Compound	Space group	System	Theory	Remark	Result
rhombohedral Nb-Cr compound Nb4Cr	R-3m, No. 166	-	MACE-MPA-0 (machine-learned potential)	-	shear modulus (Hill average) 32.69 GPa; Young's modulus (Hill average) 93.11 GPa; elastic constant C11 256.4 GPa; elastic constant C12 175.6 GPa; elastic constant C13 189.2 GPa; elastic constant C33 220.9 GPa
hexagonal gallium phosphide GaP	P-6m2, No. 187	-	TASK	-	density of states within about 0.2 eV of the Fermi level 0.322 states/eV per atom; mean Fermi velocity 12.09 10⁵ m/s
tetragonal ordered Pt4CoZn0.5Hg0.5	I4/mmm, No. 139	-	MACE-MPA-0 (machine-learned potential)	-	lowest optical phonon at the zone centre (negative if imaginary) 49.72 cm⁻¹
PtGe2	Pnnm	+2% biaxial strain in the (001) plane	DFT (LDA)	-	density of states within about 0.2 eV of the Fermi level 0.384 states/eV per atom
CsScSe2	R-3m	-	DFT (PBEsol)	-	formation energy -1.60 eV/atom
gamma TiAl	-	-	DFT (PBEsol)	without LO-TO splitting	highest zone-center phonon frequency 312 cm-1
orthorhombic barium strontium magnesium sulfide Ba2SrMgS4	Cmmm, No. 65	-	DFT (LDA)	-	formation energy -2.10 eV/atom
tetragonal Hf-Ir-Ag-Au compound Hf8Ir2AgAu	I4/mmm, No. 139	-	HSEsol	-	computed band gap 0.00 eV
orthorhombic W-Ag compound W5Ag	Cmmm, No. 65	+1% (001) biaxial strain	hybrid DFT (HSE06)	-	density of states within about 0.2 eV of the Fermi level 0.587 states/eV per atom; energy relative to the unstrained cell 4.792 meV/atom; mean in-plane stress, positive in tension 4.580 GPa
rhombohedral Sc2GeC	R3m, No. 160	-	DFT (LDA)	-	formation energy -0.68 eV/atom
Ba2Ca2O2SeTe	P3m1	-	SevenNet-0 (machine-learned potential)	-	shear modulus (Hill average) 14.35 GPa; Young's modulus (Hill average) 38.65 GPa; elastic constant C11 61.89 GPa; elastic constant C12 34.44 GPa; elastic constant C13 33.33 GPa; elastic constant C33 53.41 GPa
orthorhombic ordered CsAuSe0.5Te0.25S0.25	Imm2, No. 44	-	HISS	-	computed smallest direct gap 2.974 eV; hole mass (harmonic mean over directions) 0.742 m_e